{"formula": "ordered Hf0.5Zr0.5O2", "sg": "Pc", "case": "Y-Sr pair (Y_Hf–Sr_Hf), polar orthorhombic phase, Hf and Zr in alternate (001) planes, charge 0, spin 1/2, about C1 symmetry, nucleus: Sr with 8 O at 2.34 to 2.86 Å, part of the defect, 2.45 Å from the atom with the most spin", "xc": "PBEsol on HSE06 geometries", "remark": "a lower, rearranged state exists", "⁸⁷Sr quadrupolar coupling constant CQ [MHz]": -81.5, "spin density integrated over the atom's Voronoi cell [electrons]": 0.000}
{"formula": "antiferrodistortive strontium titanium trioxide", "case": "Ru substitutional on Ti (Ru_Ti), charge +2, spin 1, about C1 symmetry, nucleus: Sr with 12 O at 2.65 to 2.86 Å, 3.4 Å from the atom with the most spin", "xc": "HSE06", "remark": "some of the distortion may be the host's own", "⁸⁷Sr quadrupolar coupling constant CQ [MHz]": 10.6, "quadrupole asymmetry parameter": 0.11, "spin density integrated over the atom's Voronoi cell [electrons]": 0.002, "local s-channel spin population (PAW-sphere projection) [electrons]": 0.001}
{"formula": "baddeleyite (zirconium(IV) oxide)", "case": "vacancy-Sr pair (V_O–Sr_Zr), charge +1, spin 1/2, on the O site with 3 Zr at a mean 2.09 Å, about C1 symmetry, nucleus: Sr with 7 O at 2.29 to 3.01 Å, part of the defect, 4.24 Å from the atom with the most spin", "xc": "PBEsol on HSE06 geometries", "remark": "this charge is never the stable one", "⁸⁷Sr quadrupolar coupling constant CQ [MHz]": 109, "spin density integrated over the atom's Voronoi cell [electrons]": 0.006}
{"formula": "wurtzite AlN", "sg": "P63mc", "case": "Sr on Al's site, charge 0, spin 1/2, about Cs symmetry, nucleus: Sr with 5 N at 2.28 to 2.95 Å, part of the defect, 2.28 Å from the atom with the most spin", "xc": "r2SCAN on HSE06 geometries", "⁸⁷Sr quadrupolar coupling constant CQ [MHz]": 63.9, "spin density integrated over the atom's Voronoi cell [electrons]": 0.054}